1. Ga8Te12Se3 (space group C2/c, no. 15): r2SCAN+rVV10 net magnetization 0.00 μ_B/atom
2. Ag2CdSiS4 (space group I-42m, no. 121): HSE06+D3 net magnetization 0.00 μ_B/atom
3. SbN (space group P213, no. 198): r2SCAN+rVV10 net magnetization 0.00 μ_B/atom
4. SrMnSb2 (space group P4/nmm, no. 129): r2SCAN+rVV10 net magnetization 0.00 μ_B/atom
5. KNaO (space group P4/nmm, no. 129): r2SCAN+rVV10 net magnetization 0.00 μ_B/atom
6. β′-MoO3: r2SCAN+U net magnetization 0.00 μ_B/atom
7. Ni2VGa (space group I4/mmm, no. 139): DFT (r2SCAN) (remark: the magnetic order is undecided) net magnetization 0.00 μ_B/atom
8. Gd2Te5 (space group Cmcm, no. 63): vdW-DF-cx (remark: the magnetic order is undecided) net magnetization 0.00 μ_B/atom
9. Zr2O (space group P-31m, no. 162): r2SCAN+rVV10 net magnetization 0.00 μ_B/atom
10. La3ScO6 (space group R-3): DFT (r2SCAN) net magnetization 0.00 μ_B/atom
11. Bi11AsF36 (space group C2): r2SCAN0 net magnetization 0.00 μ_B/atom
12. Na2VO3 (space group Pnma, no. 62): DFT (r2SCAN) (remark: the magnetic order is undecided) net magnetization 0.17 μ_B/atom